Simulation summary

ordered Mg0.5Zn0.5Ga (No. 123), (110) slab
functional: r²SCAN
work function Φ: 4.08 eV